DFT results

Crystal  Method  Remark  Activation energy Ea (reference: reactants adsorbed separately) [eV]
reaction Mo(Cp)* + O* → Mo(cyclo[CCHCHCHCH])* + OH* on Mo(321)  optB88-vdW//rev-vdW-DF2  the same calculation in rev-vdW-DF2 missed its lab check  1.25
CH₃CHC(O)CHCCHCHCH* + O* → CH₃CHC(O)CHCCHCHC* + OH* on Ru(0001)  rev-vdW-DF2  this method missed its lab check  1.45
HCOOH* + F* → HCOO* + HF* on Ir(111)  rev-vdW-DF2  this method missed its lab check; a lower minimum lies just before the saddle; the top lies below the separated reactants or products  -0.19
the reaction CH2CHCHO* + O* → CH2CHCO* + OH* on Rh(111)  RPBE//rev-vdW-DF2  -  1.49